Computed values

C6H9FO4 [P212121]
functional: r2SCAN+rVV10
electron density-of-states effective mass: 9.9 m0
300 K effective density of conduction-band states N_C: 7.8e+20 cm^-3
E_CB2 − E_CB1: 0.00 eV
hole effective mass m_h*: 9.2 m0
hole DOS mass m_dh: 7.3 m0
effective density of states at the valence band edge at 300 K: 5e+20 cm^-3